We ran LAK on r2SCAN geometries on an O atom (bonded to 3 In and 1 Zn; 3.10 Å from the defect) at an O vacancy (charge 0; the missing O was bonded to 2 In, 1 Ga and 1 Zn; nearest metals Ga at 1.6 Å, In at 1.9 Å, Zn at 2.3 Å, In at 2.7 Å and Ga at 3.0 Å) in amorphous In-Ga-Zn-O (In:Ga:Zn = 1:1:2) (remark: such values missed their lab check; a learned potential made the glass; includes a lasting rearrangement of the glass) and found that its ¹⁷O QCC (C_Q) is -2.85 MHz.
When an O atom (bonded to 1 In, 1 Ga and 1 Zn; 2.81 Å from the defect) at an O vacancy holding one H (charge +1; as H on metal; the missing O was bonded to 1 In and 3 Zn; nearest metals Zn at 1.8 Å, Zn at 1.8 Å, Zn at 2.0 Å, In at 2.4 Å and Ga at 3.6 Å) in amorphous In-Ga-Zn-O (In:Ga:Zn = 1:1:4) is calculated with HSE06 on r2SCAN geometries (remark: such values missed their lab check; a learned potential made the glass), the ¹⁷O QCC (C_Q) is 5.17 MHz.
When an O atom (bonded to 1 In, 1 Ga and 2 Zn; 2.97 Å from the defect) at interstitial H (charge +1; as a hydroxyl; nearest metals Zn at 2.3 Å, In at 2.6 Å, Ga at 2.8 Å, Zn at 2.9 Å and Ga at 2.9 Å) in amorphous In-Ga-Zn-O (In:Ga:Zn = 1:3:2) is calculated with r2SCAN (remark: such values missed their lab check; a learned potential made the glass; includes a lasting rearrangement of the glass), the ¹⁷O QCC (C_Q) is 3.11 MHz and the electric-field-gradient (EFG) asymmetry η is 0.83.
We ran r2SCAN on an O atom (bonded to 2 In, 1 Ga and 1 Zn; 3.68 Å from the defect) at an O vacancy with one H 4.1 Å away (charge -1; as H on metal; the missing O was bonded to 3 In and 1 Ga; the metals nearest to the vacant site are In at 1.6 Å, In at 1.7 Å, In at 2.5 Å, In at 3.3 Å and In at 3.4 Å) in amorphous In-Ga-Zn-O (In:Ga:Zn = 4:1:1) (remark: such values missed their lab check; a learned potential made the glass; it may ionize in a larger cell; metals trap two of the electrons, and in HSE06 such forms are almost never as stable as charge +1) and found that its ¹⁷O QCC (C_Q) is 4.55 MHz and its electric-field-gradient (EFG) asymmetry η is 0.78.
When an O atom (bonded to 2 Ga and 2 Zn at 1.96 to 2.09 Å) in amorphous Ga-Zn mixed oxide with a molar Ga-to-Zn ratio of 2:1 (non-defective cell, melt-quench realization 4) is calculated with r2SCAN with semicore states (remark: such values missed their lab check; a learned potential made the glass), the ¹⁷O QCC (C_Q) is 1.95 MHz.
We ran r2SCAN on an O atom (bonded to 2 In and 2 Zn; 3.96 Å from the defect) at interstitial H (charge -1; as H on metal; nearest metals In at 1.9 Å, In at 2.1 Å, Zn at 2.7 Å, Zn at 2.9 Å and In at 3.1 Å) in amorphous In-Ga-Zn oxide (In:Ga:Zn = 5:1:6) (remark: such values missed their lab check; a learned potential made the glass; usually not the lowest form at this charge) and found that its ¹⁷O QCC (C_Q) is 3.11 MHz and its electric-field-gradient (EFG) asymmetry η is 0.17.
We ran r2SCAN with semicore states on an O atom (bonded to 1 In and 3 Zn at 1.94 to 2.15 Å) in amorphous In-Zn mixed oxide with a molar In-to-Zn ratio of 1:3 (non-defective cell, melt-quench realization 6) (remark: such values missed their lab check; a learned potential made the glass) and found that its ¹⁷O QCC (C_Q) is -2.14 MHz.
When an O atom (bonded to 3 In and 1 Zn; 3.02 Å from the defect) at an O vacancy holding one H (charge +1; as H on metal; the missing O was bonded to 2 In and 2 Ga; nearest metals Ga at 1.9 Å, In at 2.3 Å, Ga at 2.5 Å, In at 2.8 Å and Ga at 3.6 Å) in amorphous In-Ga-Zn-O (In:Ga:Zn = 2:3:1) is calculated with HSE06 on r2SCAN geometries (remark: such values missed their lab check; a learned potential made the glass), the ¹⁷O QCC (C_Q) is -2.91 MHz.